DFT (r2SCAN) predicts that Fe5Si2B in No. 140 has an average volume per atom of 10.5 Å³ per atom.

DFT (r2SCAN) gives Fe5Ni3 in No. 65 an average volume per atom of 11.4 Å³ per atom.

r2SCAN+rVV10 predicts that NiV9O15 in No. 2 has an average volume per atom of 9.8 Å³ per atom.

DFT (r2SCAN) gives ordered Mg0.8Zn0.2O in No. 87 an average volume per atom of 9.4 Å³ per atom.

DFT (r2SCAN) predicts that MnFe3In2 in No. 65 has an average volume per atom of 15.4 Å³ per atom.

DFT (r2SCAN) gives ZrTiCu in I4mm an average volume per atom of 17.2 Å³ per atom.

r2SCAN+rVV10 gives Hf4N3 in No. 160 an average volume per atom of 13.1 Å³ per atom.

DFT (r2SCAN) predicts that HfZn4 in No. 87 has an average volume per atom of 15.7 Å³ per atom.

DFT (r2SCAN) predicts that ErMoN2 in No. 62 has an average volume per atom of 11.7 Å³ per atom.

DFT (r2SCAN) gives Dy2Ni2Tl in Cmmm an average volume per atom of 20.2 Å³ per atom.

DFT (r2SCAN) gives Ba2ZnOsO6 in Fm-3m an average volume per atom of 13.2 Å³ per atom.

r2SCAN+rVV10 predicts that Ag2SnTe2Se in Cmc21 has an average volume per atom of 31.1 Å³ per atom.